Simulation summary

We ran HSE06 (partly with r2SCAN force constants) + T-matrix and Boltzmann transport on the point defect Ta_C in 4H-CSi (4H phase, k site of the C sublattice, net charge +3, off-center relaxation of Ta to a vacancy–interstitial-type geometry, N_def = 1 x 10^20 cm^-3, no phonon scattering by free electrons or holes) (remark: the same calculation in r2SCAN missed its lab check on dopants that give free carriers; from a small supercell, whose images affect the defect strongly) and found that its avg. phonon-defect scattering rate (ΔM only, f = 2 THz) is 4.1 ns⁻¹, its avg. phonon-defect scattering rate (ΔM only, f = 3 THz) is 49 ns⁻¹, its avg. phonon-defect scattering rate (ΔM only, f = 4 THz) is 660 ns⁻¹, its avg. phonon-defect scattering rate (ΔM only, f = 6 THz) is 150 ns⁻¹, its avg. phonon-defect scattering rate (ΔM only, f = 8 THz) is 64 ns⁻¹ and its avg. phonon-defect scattering rate (ΔM only, f = 12 THz) is 80 ns⁻¹.
When Ta on Al's site in zinc-blende AlAs [F-43m] (charge +2, no free-carrier scattering, 1e20 defects/cm³) is calculated with HSE06 (partly with r2SCAN force constants) + T-matrix and Boltzmann transport (remark: the same calculation in r2SCAN missed its lab check on dopants that give free carriers; from a small supercell, whose images affect the defect strongly), the avg. phonon-defect scattering rate (ΔM only, f = 0.5 THz) is 0.074 ns⁻¹, the avg. phonon-defect scattering rate (ΔM only, f = 1 THz) is 1.9 ns⁻¹, the avg. phonon-defect scattering rate (ΔM only, f = 1.5 THz) is 28 ns⁻¹, the avg. phonon-defect scattering rate (ΔM only, f = 2 THz) is 200 ns⁻¹, the avg. phonon-defect scattering rate (ΔM only, f = 3 THz) is 45 ns⁻¹ and the avg. phonon-defect scattering rate (ΔM only, f = 4 THz) is 41 ns⁻¹.
When the point defect Rh_Zn in B4 OZn (defect conc. 1E20/cm³, zero charge, 3 unpaired e⁻) is calculated with PBEsol (partly with r2SCAN force constants) + T-matrix and Boltzmann transport (remark: the same calculation in r2SCAN missed its lab check; leaves out scattering by the defect's spin or reorientation; the longest shear waves are probably too slow), the avg. phonon-defect scattering rate (ΔM only, f = 0.5 THz) is 0.0043 ns⁻¹ and the avg. phonon-defect scattering rate (ΔM only, f = 1 THz) is 0.072 ns⁻¹.
When Cu on B's site in zinc-blende BP [F-43m] (charge -2, no free-carrier scattering, 1e20 defects/cm³) is calculated with HSE06 (partly with r2SCAN force constants) + T-matrix and Boltzmann transport (remark: the same calculation in r2SCAN missed its lab check on dopants that give free carriers; from a small supercell, whose images affect the defect strongly), the avg. phonon-defect scattering rate (ΔM only, f = 1.5 THz) is 0.11 ns⁻¹, the avg. phonon-defect scattering rate (ΔM only, f = 2 THz) is 0.37 ns⁻¹, the avg. phonon-defect scattering rate (ΔM only, f = 3 THz) is 2.5 ns⁻¹, the avg. phonon-defect scattering rate (ΔM only, f = 4 THz) is 14 ns⁻¹, the avg. phonon-defect scattering rate (ΔM only, f = 6 THz) is 220 ns⁻¹ and the avg. phonon-defect scattering rate (ΔM only, f = 8 THz) is 85 ns⁻¹.
We ran HSE06 (partly with r2SCAN force constants) + T-matrix and Boltzmann transport on the point defect B_In in c-In2O3 (boron relaxed away from the ideal C2 indium position, +2 charged defects at 1×10²⁰ per cm³, scattering by free carriers omitted) (remark: the same calculation in r2SCAN missed its lab check on dopants that give free carriers) and found that its avg. phonon-defect scattering rate (ΔM only, f = 0.5 THz) is 0.012 ns⁻¹, its avg. phonon-defect scattering rate (ΔM only, f = 1 THz) is 0.17 ns⁻¹, its avg. phonon-defect scattering rate (ΔM only, f = 1.5 THz) is 0.80 ns⁻¹, its avg. phonon-defect scattering rate (ΔM only, f = 2 THz) is 2.3 ns⁻¹, its avg. phonon-defect scattering rate (ΔM only, f = 3 THz) is 11 ns⁻¹ and its avg. phonon-defect scattering rate (ΔM only, f = 4 THz) is 35 ns⁻¹.
We ran PBEsol (partly with r2SCAN force constants) + T-matrix and Boltzmann transport on the point defect Rh_Si in zincblende GeSi [F-43m] (ordered cell, neutral defect with 1 unpaired spin, defect density 1e20 cm⁻³) (remark: the same calculation in r2SCAN missed its lab check; leaves out scattering by the defect's spin or reorientation; rough, as its electronic state depends on the k-points; the real, disordered material conducts heat much less well) and found that its avg. phonon-defect scattering rate (ΔM only, f = 0.5 THz) is 0.013 ns⁻¹, its avg. phonon-defect scattering rate (ΔM only, f = 1 THz) is 0.26 ns⁻¹, its avg. phonon-defect scattering rate (ΔM only, f = 1.5 THz) is 2.2 ns⁻¹, its avg. phonon-defect scattering rate (ΔM only, f = 2 THz) is 25 ns⁻¹, its avg. phonon-defect scattering rate (ΔM only, f = 3 THz) is 26 ns⁻¹ and its avg. phonon-defect scattering rate (ΔM only, f = 4 THz) is 19 ns⁻¹.
We ran r2SCAN + T-matrix and Boltzmann transport on the point defect Br_O in β-Ga2O3 [C2/m] (O position with three nearest neighbors, two of them octahedral Ga, defect charge +1, 1E20 defects/cc, scattering by mobile carriers not included) (remark: this method missed its lab check on dopants that give free carriers) and found that its avg. phonon-defect scattering rate (ΔM only, f = 1.5 THz) is 0.40 ns⁻¹, its avg. phonon-defect scattering rate (ΔM only, f = 2 THz) is 1.7 ns⁻¹, its avg. phonon-defect scattering rate (ΔM only, f = 3 THz) is 22 ns⁻¹, its avg. phonon-defect scattering rate (ΔM only, f = 4 THz) is 27 ns⁻¹ and its avg. phonon-defect scattering rate (ΔM only, f = 6 THz) is 26 ns⁻¹.
We ran PBEsol (partly with r2SCAN force constants) + T-matrix and Boltzmann transport on the point defect N_O in zinc indium gallium oxide (ZnInGaO4) [R3m] (ordered structure, O site coordinated by 3 Ga and 1 Zn, neutral charge state, 1 unpaired electron, defect concentration 1×10²⁰ cm⁻³) (remark: the same calculation in r2SCAN missed its lab check; leaves out scattering by the defect's spin or reorientation; the real, disordered material conducts heat much less well) and found that its avg. phonon-defect scattering rate (ΔM only, f = 1.5 THz) is 0.00043 ns⁻¹.
We ran PBEsol (partly with r2SCAN force constants) + T-matrix and Boltzmann transport on Ni on B's site in cubic BAs [F-43m] (charge +1, no free-carrier scattering, 1e20 defects/cm³) (remark: the same calculation in r2SCAN missed its lab check on dopants that give free carriers; rough, as its electronic state depends on the k-points; the force constants are rough; sensitive to a small gap between the defect's levels) and found that its avg. phonon-defect scattering rate (ΔM only, f = 1.5 THz) is 0.11 ns⁻¹, its avg. phonon-defect scattering rate (ΔM only, f = 2 THz) is 0.41 ns⁻¹, its avg. phonon-defect scattering rate (ΔM only, f = 3 THz) is 3.5 ns⁻¹, its avg. phonon-defect scattering rate (ΔM only, f = 4 THz) is 24 ns⁻¹, its avg. phonon-defect scattering rate (ΔM only, f = 6 THz) is 14 ns⁻¹ and its avg. phonon-defect scattering rate (ΔM only, f = 8 THz) is 6.4 ns⁻¹.
We ran HSE06 (partly with r2SCAN force constants) + T-matrix and Boltzmann transport on the point defect Mo_In in zincblende AsIn (charge state +1, 2 unpaired electrons, free-carrier scattering neglected, defect concentration 1 × 10²⁰ cm⁻³) (remark: the same calculation in r2SCAN missed its lab check on dopants that give free carriers; leaves out scattering by the defect's spin or reorientation) and found that its avg. phonon-defect scattering rate (ΔM only, f = 0.5 THz) is 0.0015 ns⁻¹, its avg. phonon-defect scattering rate (ΔM only, f = 1 THz) is 0.039 ns⁻¹, its avg. phonon-defect scattering rate (ΔM only, f = 1.5 THz) is 0.64 ns⁻¹ and its avg. phonon-defect scattering rate (ΔM only, f = 2 THz) is 2.0 ns⁻¹.
When the point defect Ta_Al in zincblende AlSb (defect conc. 1E20/cm³, zero charge, 2 unpaired e⁻) is calculated with PBEsol (partly with r2SCAN force constants) + T-matrix and Boltzmann transport (remark: the same calculation in r2SCAN missed its lab check; leaves out scattering by the defect's spin or reorientation), the avg. phonon-defect scattering rate (ΔM only, f = 0.5 THz) is 0.16 ns⁻¹, the avg. phonon-defect scattering rate (ΔM only, f = 1 THz) is 7.5 ns⁻¹, the avg. phonon-defect scattering rate (ΔM only, f = 1.5 THz) is 70 ns⁻¹, the avg. phonon-defect scattering rate (ΔM only, f = 2 THz) is 26 ns⁻¹ and the avg. phonon-defect scattering rate (ΔM only, f = 3 THz) is 8.1 ns⁻¹.
When the point defect Ta_Ga in ZB AsGa (defects of charge +2 at 1 × 10²⁰ cm⁻³, no scattering by free electrons or holes) is calculated with HSE06 (partly with r2SCAN force constants) + T-matrix and Boltzmann transport (remark: the same calculation in r2SCAN missed its lab check on dopants that give free carriers; from a small supercell, whose images affect the defect strongly), the avg. phonon-defect scattering rate (ΔM only, f = 0.5 THz) is 0.029 ns⁻¹, the avg. phonon-defect scattering rate (ΔM only, f = 1 THz) is 0.74 ns⁻¹, the avg. phonon-defect scattering rate (ΔM only, f = 1.5 THz) is 12 ns⁻¹, the avg. phonon-defect scattering rate (ΔM only, f = 2 THz) is 64 ns⁻¹, the avg. phonon-defect scattering rate (ΔM only, f = 3 THz) is 23 ns⁻¹ and the avg. phonon-defect scattering rate (ΔM only, f = 4 THz) is 6.7 ns⁻¹.
We ran HSE06 (partly with r2SCAN force constants) + T-matrix and Boltzmann transport on the point defect W_Ga in wurtzite GaN [P6_3mc] (charge state +1, 2 unpaired electrons, free-carrier scattering neglected, defect concentration 1 × 10²⁰ cm⁻³) (remark: the same calculation in r2SCAN missed its lab check on dopants that give free carriers; leaves out scattering by the defect's spin or reorientation; from a small supercell, whose images affect the defect strongly) and found that its avg. phonon-defect scattering rate (ΔM only, f = 1 THz) is 0.13 ns⁻¹, its avg. phonon-defect scattering rate (ΔM only, f = 1.5 THz) is 0.82 ns⁻¹, its avg. phonon-defect scattering rate (ΔM only, f = 2 THz) is 3.6 ns⁻¹, its avg. phonon-defect scattering rate (ΔM only, f = 3 THz) is 66 ns⁻¹, its avg. phonon-defect scattering rate (ΔM only, f = 4 THz) is 90 ns⁻¹ and its avg. phonon-defect scattering rate (ΔM only, f = 6 THz) is 33 ns⁻¹.
We ran HSE06 (partly with r2SCAN force constants) + T-matrix and Boltzmann transport on Sb on Zr's site in monoclinic ZrO2 [P21/c] (charge +1, no free-carrier scattering, 1e20 defects/cm³) (remark: the same calculation in r2SCAN missed its lab check on dopants that give free carriers; the host's anharmonic force constants fit less well than usual) and found that its avg. phonon-defect scattering rate (ΔM only, f = 8 THz) is 8.6 ns⁻¹.
We ran HSE06 (partly with r2SCAN force constants) + T-matrix and Boltzmann transport on W on Si's site in diamond cubic Si [Fd-3m] (charge -1, 1 unpaired electron, no free-carrier scattering, 1e20 defects/cm³) (remark: the same calculation in r2SCAN missed its lab check on dopants that give free carriers; leaves out scattering by the defect's spin or reorientation; from a small supercell, whose images affect the defect strongly; the force constants are rough) and found that its avg. phonon-defect scattering rate (ΔM only, f = 1 THz) is 1.1 ns⁻¹, its avg. phonon-defect scattering rate (ΔM only, f = 1.5 THz) is 9.3 ns⁻¹, its avg. phonon-defect scattering rate (ΔM only, f = 2 THz) is 94 ns⁻¹, its avg. phonon-defect scattering rate (ΔM only, f = 3 THz) is 180 ns⁻¹, its avg. phonon-defect scattering rate (ΔM only, f = 4 THz) is 77 ns⁻¹ and its avg. phonon-defect scattering rate (ΔM only, f = 6 THz) is 72 ns⁻¹.